Task: estimate the a collision-limit estimate on r2SCAN-D4//PBE0-D3(BJ) result for the gas-phase reaction TiF4(NH2Me) → TiF4 + MeNH2 (remark: not checked against measurements).
Answer: log10 of an upper bound on the high-pressure rate constant in s⁻¹ at 200 °C 7.9, log10 of an upper bound on the high-pressure rate constant in s⁻¹ at 300 °C 9.6 and log10 of an upper bound on the high-pressure rate constant in s⁻¹ at 400 °C 10.8

Task: estimate the a collision-limit estimate on r2SCAN-D4//PBE0-D3(BJ) result for the gas-phase reaction Ag(hfac)(vtms) → Ag(hfac) + SiMe3(vinyl) (hfac: hexafluoroacetylacetonato, vtms: vinyltrimethylsilane) (remark: not checked against measurements).
Answer: log10 of an upper bound on the high-pressure rate constant in s⁻¹ at 200 °C 2.3, log10 of an upper bound on the high-pressure rate constant in s⁻¹ at 300 °C 5.4 and log10 of an upper bound on the high-pressure rate constant in s⁻¹ at 400 °C 7.5

Task: estimate the a collision-limit estimate on CCSD(T)//PBE0-D3(BJ) result for the gas-phase reaction GaMe2Cl → GaMeCl + Me (remark: not checked against measurements).
Answer: log10 of an upper bound on the high-pressure rate constant in s⁻¹ at 200 °C -16.6, log10 of an upper bound on the high-pressure rate constant in s⁻¹ at 300 °C -10.5 and log10 of an upper bound on the high-pressure rate constant in s⁻¹ at 400 °C -6.2

Q: What does a collision-limit estimate on ωB97M(2)//PBE0-D3(BJ) give for the gas-phase reaction [Mg(OMe)2]2 → 2 Mg(OMe)2 (remark: not checked against measurements)?
A: The log10 of an upper bound on the high-pressure rate constant in s⁻¹ at 200 °C is -14.5, the log10 of an upper bound on the high-pressure rate constant in s⁻¹ at 300 °C is -9.1 and the log10 of an upper bound on the high-pressure rate constant in s⁻¹ at 400 °C is -5.3.

Task: estimate the a collision-limit estimate on ωB97M(2)//PBE0-D3(BJ) result for the gas-phase reaction [AlFCl2]2 → 2 AlFCl2 (remark: not checked against measurements).
Answer: log10 of an upper bound on the high-pressure rate constant in s⁻¹ at 200 °C -0.8, log10 of an upper bound on the high-pressure rate constant in s⁻¹ at 300 °C 2.8 and log10 of an upper bound on the high-pressure rate constant in s⁻¹ at 400 °C 5.3

Q: What does a collision-limit estimate on ωB97M(2)//PBE0-D3(BJ) give for the gas-phase reaction AlCl2(NH2) → AlCl2 + NH2 (remark: not checked against measurements)?
A: The log10 of an upper bound on the high-pressure rate constant in s⁻¹ at 200 °C is -31.3, the log10 of an upper bound on the high-pressure rate constant in s⁻¹ at 300 °C is -22.7 and the log10 of an upper bound on the high-pressure rate constant in s⁻¹ at 400 °C is -16.7.

Task: estimate the a collision-limit estimate on r2SCAN-D4//PBE0-D3(BJ) result for the gas-phase reaction BiMe2(hmds) → BiMe2 + hmds (hmds: bis(trimethylsilyl)amido) (remark: not checked against measurements).
Answer: log10 of an upper bound on the high-pressure rate constant in s⁻¹ at 200 °C -4.2, log10 of an upper bound on the high-pressure rate constant in s⁻¹ at 300 °C 0.1 and log10 of an upper bound on the high-pressure rate constant in s⁻¹ at 400 °C 3.1

Task: estimate the a collision-limit estimate on ωB97M(2)//PBE0-D3(BJ) result for the gas-phase reaction SeMe(iBu) → SeMe + iBu (remark: not checked against measurements).
Answer: log10 of an upper bound on the high-pressure rate constant in s⁻¹ at 200 °C -10.3, log10 of an upper bound on the high-pressure rate constant in s⁻¹ at 300 °C -5.2 and log10 of an upper bound on the high-pressure rate constant in s⁻¹ at 400 °C -1.5

Task: estimate the a collision-limit estimate on ωB97M(2)//PBE0-D3(BJ) result for the gas-phase reaction LaCp2(vinyl) → LaCp2 + vinyl (remark: not checked against measurements).
Answer: log10 of an upper bound on the high-pressure rate constant in s⁻¹ at 200 °C -18.3, log10 of an upper bound on the high-pressure rate constant in s⁻¹ at 300 °C -11.9 and log10 of an upper bound on the high-pressure rate constant in s⁻¹ at 400 °C -7.5

Q: What does a collision-limit estimate on PBE0-D3(BJ) give for the gas-phase reaction [Pb(OEt)2]2 → 2 Pb(OEt)2 (remark: not checked against measurements)?
A: The log10 of an upper bound on the high-pressure rate constant in s⁻¹ at 200 °C is 1.1, the log10 of an upper bound on the high-pressure rate constant in s⁻¹ at 300 °C is 4.3 and the log10 of an upper bound on the high-pressure rate constant in s⁻¹ at 400 °C is 6.6.

Q: What does a collision-limit estimate on ωB97M-V//PBE0-D3(BJ) give for the gas-phase reaction Si(NMe2)3(NEtMe) → Si(NMe2)2(NEtMe) + NMe2 (remark: not checked against measurements)?
A: The log10 of an upper bound on the high-pressure rate constant in s⁻¹ at 200 °C is -25.7, the log10 of an upper bound on the high-pressure rate constant in s⁻¹ at 300 °C is -17.6 and the log10 of an upper bound on the high-pressure rate constant in s⁻¹ at 400 °C is -11.9.

Task: estimate the a collision-limit estimate on CCSD(T)//PBE0-D3(BJ) result for the gas-phase reaction VI2 → VI + I (remark: not checked against measurements; the program warned about an electronic state; a large T1 diagnostic).
Answer: log10 of an upper bound on the high-pressure rate constant in s⁻¹ at 200 °C -19.8, log10 of an upper bound on the high-pressure rate constant in s⁻¹ at 300 °C -13.4 and log10 of an upper bound on the high-pressure rate constant in s⁻¹ at 400 °C -9.0

Q: What does a collision-limit estimate on PBE0-D3(BJ) give for the gas-phase reaction In(NMe2)2(OH) → In(NMe2)(OH) + NMe2 (remark: not checked against measurements)?
A: The log10 of an upper bound on the high-pressure rate constant in s⁻¹ at 200 °C is -3.0, the log10 of an upper bound on the high-pressure rate constant in s⁻¹ at 300 °C is 1.0 and the log10 of an upper bound on the high-pressure rate constant in s⁻¹ at 400 °C is 3.7.

Task: estimate the a collision-limit estimate on ωB97M(2)//PBE0-D3(BJ) result for the gas-phase reaction [InH2(NEt2)]2 → 2 InH2(NEt2) (remark: not checked against measurements).
Answer: log10 of an upper bound on the high-pressure rate constant in s⁻¹ at 200 °C -1.9, log10 of an upper bound on the high-pressure rate constant in s⁻¹ at 300 °C 2.1 and log10 of an upper bound on the high-pressure rate constant in s⁻¹ at 400 °C 4.9

Q: What does a collision-limit estimate on CCSD(T)//PBE0-D3(BJ) give for the gas-phase reaction Sr(EtCp)2 → Sr(EtCp) + EtCp (remark: not checked against measurements)?
A: The log10 of an upper bound on the high-pressure rate constant in s⁻¹ at 200 °C is -21.7, the log10 of an upper bound on the high-pressure rate constant in s⁻¹ at 300 °C is -14.4 and the log10 of an upper bound on the high-pressure rate constant in s⁻¹ at 400 °C is -9.2.

Q: What does a collision-limit estimate on CCSD(T)//PBE0-D3(BJ) give for the gas-phase reaction BH3(AsH3) → BH3 + AsH3 (remark: not checked against measurements)?
A: The log10 of an upper bound on the high-pressure rate constant in s⁻¹ at 200 °C is 10.5, the log10 of an upper bound on the high-pressure rate constant in s⁻¹ at 300 °C is 11.6 and the log10 of an upper bound on the high-pressure rate constant in s⁻¹ at 400 °C is 12.4.

Task: estimate the a collision-limit estimate on PBE0-D3(BJ) result for the gas-phase reaction BiH2(tBu) → BiH2 + tBu (remark: not checked against measurements).
Answer: log10 of an upper bound on the high-pressure rate constant in s⁻¹ at 200 °C 1.1, log10 of an upper bound on the high-pressure rate constant in s⁻¹ at 300 °C 4.2 and log10 of an upper bound on the high-pressure rate constant in s⁻¹ at 400 °C 6.3

Task: estimate the a collision-limit estimate on CCSD(T)//PBE0-D3(BJ) result for the gas-phase reaction ZnMe(NMe2) → Zn(NMe2) + Me (remark: not checked against measurements).
Answer: log10 of an upper bound on the high-pressure rate constant in s⁻¹ at 200 °C -18.0, log10 of an upper bound on the high-pressure rate constant in s⁻¹ at 300 °C -11.7 and log10 of an upper bound on the high-pressure rate constant in s⁻¹ at 400 °C -7.2

Task: estimate the a collision-limit estimate on ωB97M-V//PBE0-D3(BJ) result for the gas-phase reaction ZnMe(hfac) → ZnMe + hfac (hfac: hexafluoroacetylacetonato) (remark: not checked against measurements).
Answer: log10 of an upper bound on the high-pressure rate constant in s⁻¹ at 200 °C -28.4, log10 of an upper bound on the high-pressure rate constant in s⁻¹ at 300 °C -20.0 and log10 of an upper bound on the high-pressure rate constant in s⁻¹ at 400 °C -14.2

Q: What does a collision-limit estimate on r2SCAN-D4//PBE0-D3(BJ) give for the gas-phase reaction TiCl3(OH) → TiCl3 + OH (remark: not checked against measurements)?
A: The log10 of an upper bound on the high-pressure rate constant in s⁻¹ at 200 °C is -31.9, the log10 of an upper bound on the high-pressure rate constant in s⁻¹ at 300 °C is -23.4 and the log10 of an upper bound on the high-pressure rate constant in s⁻¹ at 400 °C is -17.5.

Q: What does a collision-limit estimate on ωB97M(2)//PBE0-D3(BJ) give for the gas-phase reaction TaO(NEtMe)3 → TaO(NEtMe)2 + NEtMe (remark: not checked against measurements)?
A: The log10 of an upper bound on the high-pressure rate constant in s⁻¹ at 200 °C is -22.1, the log10 of an upper bound on the high-pressure rate constant in s⁻¹ at 300 °C is -14.6 and the log10 of an upper bound on the high-pressure rate constant in s⁻¹ at 400 °C is -9.4.

Q: What does a collision-limit estimate on r2SCAN-D4//PBE0-D3(BJ) give for the gas-phase reaction Nb(SiMe3)F4 → NbF4 + SiMe3 (remark: not checked against measurements)?
A: The log10 of an upper bound on the high-pressure rate constant in s⁻¹ at 200 °C is -2.5, the log10 of an upper bound on the high-pressure rate constant in s⁻¹ at 300 °C is 1.2 and the log10 of an upper bound on the high-pressure rate constant in s⁻¹ at 400 °C is 3.8.

Q: What does a collision-limit estimate on PBE0-D3(BJ) give for the gas-phase reaction Sn(tfac)2 → Sn(tfac) + tfac (tfac: trifluoroacetylacetonato) (remark: not checked against measurements)?
A: The log10 of an upper bound on the high-pressure rate constant in s⁻¹ at 200 °C is -17.6, the log10 of an upper bound on the high-pressure rate constant in s⁻¹ at 300 °C is -10.8 and the log10 of an upper bound on the high-pressure rate constant in s⁻¹ at 400 °C is -6.0.

Q: What does a collision-limit estimate on ωB97M-V//PBE0-D3(BJ) give for the gas-phase reaction Ba(OH)2 → Ba(OH) + OH (remark: not checked against measurements)?
A: The log10 of an upper bound on the high-pressure rate constant in s⁻¹ at 200 °C is -32.8, the log10 of an upper bound on the high-pressure rate constant in s⁻¹ at 300 °C is -24.2 and the log10 of an upper bound on the high-pressure rate constant in s⁻¹ at 400 °C is -18.1.

Task: estimate the a collision-limit estimate on ωB97M-V//PBE0-D3(BJ) result for the gas-phase reaction Fe(CO)4(N2) → Fe(CO)3(N2) + CO (remark: not checked against measurements; unsure, as CCSD(T) disagrees; a ground state's spin is unsure).
Answer: log10 of an upper bound on the high-pressure rate constant in s⁻¹ at 200 °C 8.1, log10 of an upper bound on the high-pressure rate constant in s⁻¹ at 300 °C 10.2 and log10 of an upper bound on the high-pressure rate constant in s⁻¹ at 400 °C 11.6

Q: What does a collision-limit estimate on CCSD(T)//PBE0-D3(BJ) give for the gas-phase reaction [NbF5]2 → 2 NbF5 (remark: not checked against measurements)?
A: The log10 of an upper bound on the high-pressure rate constant in s⁻¹ at 200 °C is 7.0, the log10 of an upper bound on the high-pressure rate constant in s⁻¹ at 300 °C is 9.0 and the log10 of an upper bound on the high-pressure rate constant in s⁻¹ at 400 °C is 10.3.

Task: estimate the a collision-limit estimate on PBE0-D3(BJ) result for the gas-phase reaction Ti(MeCp)Br3 → Ti(MeCp)Br2 + Br (remark: not checked against measurements).
Answer: log10 of an upper bound on the high-pressure rate constant in s⁻¹ at 200 °C -13.7, log10 of an upper bound on the high-pressure rate constant in s⁻¹ at 300 °C -8.3 and log10 of an upper bound on the high-pressure rate constant in s⁻¹ at 400 °C -4.4

Task: estimate the a collision-limit estimate on PBE0-D3(BJ) result for the gas-phase reaction CH3Cl → CH3 + Cl (remark: not checked against measurements).
Answer: log10 of an upper bound on the high-pressure rate constant in s⁻¹ at 200 °C -21.8, log10 of an upper bound on the high-pressure rate constant in s⁻¹ at 300 °C -15.0 and log10 of an upper bound on the high-pressure rate constant in s⁻¹ at 400 °C -10.3

Task: estimate the a collision-limit estimate on CCSD(T)//PBE0-D3(BJ) result for the gas-phase reaction AsH2 → AsH + H (remark: not checked against measurements).
Answer: log10 of an upper bound on the high-pressure rate constant in s⁻¹ at 200 °C -16.0, log10 of an upper bound on the high-pressure rate constant in s⁻¹ at 300 °C -10.5 and log10 of an upper bound on the high-pressure rate constant in s⁻¹ at 400 °C -6.6

Q: What does a collision-limit estimate on ωB97M-V//PBE0-D3(BJ) give for the gas-phase reaction Sn(NiPr2)4 → Sn(NiPr2)3 + NiPr2 (remark: not checked against measurements)?
A: The log10 of an upper bound on the high-pressure rate constant in s⁻¹ at 200 °C is -0.6, the log10 of an upper bound on the high-pressure rate constant in s⁻¹ at 300 °C is 3.3 and the log10 of an upper bound on the high-pressure rate constant in s⁻¹ at 400 °C is 6.0.

Q: What does a collision-limit estimate on ωB97M(2)//PBE0-D3(BJ) give for the gas-phase reaction MgCpPh → MgCp + Ph (remark: not checked against measurements)?
A: The log10 of an upper bound on the high-pressure rate constant in s⁻¹ at 200 °C is -16.2, the log10 of an upper bound on the high-pressure rate constant in s⁻¹ at 300 °C is -10.3 and the log10 of an upper bound on the high-pressure rate constant in s⁻¹ at 400 °C is -6.1.

Task: estimate the a collision-limit estimate on r2SCAN-D4//PBE0-D3(BJ) result for the gas-phase reaction [AgBr]2 → 2 AgBr (remark: not checked against measurements).
Answer: log10 of an upper bound on the high-pressure rate constant in s⁻¹ at 200 °C -4.2, log10 of an upper bound on the high-pressure rate constant in s⁻¹ at 300 °C -0.5 and log10 of an upper bound on the high-pressure rate constant in s⁻¹ at 400 °C 2.1